NaAlSi₃O₈ (P-1) by r2SCAN shifted to the HSE06 gap => refractive index at long wavelengths 1.52, electronic permittivity 2.30, refractive index at 589 nm 1.53, birefringence at long wavelengths 0.005, birefringence at 589 nm 0.005, Abbe number 83 [measured: refractive index = 1.529 (albite, average refractive index), size of the birefringence = 0.008 (albite, single crystal, visible)]
RbVO₂(SO₄) (P2₁2₁2₁) by r2SCAN shifted to the HSE06 gap => refractive index at long wavelengths 1.81, electronic permittivity 3.27, refractive index at 589 nm 1.87, birefringence at long wavelengths 0.080, birefringence at 589 nm 0.115, Abbe number 17